Q: What does r²SCAN give for the (110) tetragonal Ta5Fe surface (No. 123) (6.7 Å thick)?
A: The DOS within ~0.2 eV of E_F is 1.028 states/eV per atom, the spin polarization P close to the Fermi level is -16.77 % and the maximum atom-resolved spin moment is 2.004 Bohr magnetons.

Task: estimate the r²SCAN result for the (100) tetragonal Ag2CuSnTe4 surface (No. 121) (9.2 Å thick).
Answer: DOS within ~0.2 eV of E_F 0.485 states/eV per atom

Task: estimate the vdW-DF result for the (10-10) trigonal LaScPd2Ga2 surface (No. 164) (7.7 Å thick).
Answer: DOS within ~0.2 eV of E_F 0.887 states/eV per atom

Task: estimate the LDA result for the (101) tetragonal Ti4Pd4Au3 surface (No. 139) (9.9 Å thick).
Answer: DOS within ~0.2 eV of E_F 1.094 states/eV per atom

Q: What does r²SCAN give for the (110) surface of CaMgYZn (F-43m) (10.4 Å film)?
A: The DOS within ~0.2 eV of E_F is 0.756 states/eV per atom.

Q: What does HSE give for the (11-20) surface of CoAg2Cu3 (P-3m1) (8.0 Å film) (remark: doubtful: the cells may be in different spin or electronic states, so their differences needn't come from the stated change)?
A: The DOS within ~0.2 eV of E_F is 0.300 states/eV per atom, the spin polarization P close to the Fermi level is -0.95 % and the maximum atom-resolved spin moment is 2.073 Bohr magnetons.

Task: estimate the HSE result for the (10-10) hexagonal BaRh2In surface (No. 194) (8.0 Å thick).
Answer: DOS within ~0.2 eV of E_F 0.501 states/eV per atom

Q: What does r²SCAN+D3(BJ) give for rhombohedral Ti2PS2 (No. 166)?
A: The DOS within ~0.2 eV of E_F is 0.467 states/eV per atom.

Q: What does MGGAC give for the (100) tetragonal MgAgCu2 surface (No. 119) (5.8 Å thick)?
A: The DOS within ~0.2 eV of E_F is 0.349 states/eV per atom.

Q: What does r²SCAN+SOC give for the (100) tetragonal Rh3BSn surface (No. 140) (8.6 Å thick)?
A: The DOS within ~0.2 eV of E_F is 0.442 states/eV per atom.

Task: estimate the r²SCAN+SOC result for Sc4RhInGa2 (R-3m).
Answer: DOS within ~0.2 eV of E_F 0.450 states/eV per atom

Q: What does HISS give for a slab model of the (10-10) surface of Y3Rh2Au3 (approximately 12 Å thick, indexed in the ordered unit cell, with Pd on the outermost Rh sites) (remark: doubtful)?
A: The DOS within ~0.2 eV of E_F is 0.468 states/eV per atom.

Q: What does rMS-RPBEl give for the (11-20) hexagonal molybdenum monoarsenide surface (No. 187) (10.0 Å thick)?
A: The DOS within ~0.2 eV of E_F is 0.847 states/eV per atom.

Task: estimate the HSE result for the (110) tetragonal Y2RuNi surface (No. 123) (4.7 Å thick) (remark: doubtful).
Answer: DOS within ~0.2 eV of E_F 0.550 states/eV per atom

Task: estimate the GGA-PBEsol result for monoclinic ruthenium dioxide (No. 12).
Answer: DOS within ~0.2 eV of E_F 0.535 states/eV per atom

Task: estimate the HSE result for the (110) orthorhombic Sc4O surface (No. 64) (8.4 Å thick).
Answer: DOS within ~0.2 eV of E_F 0.949 states/eV per atom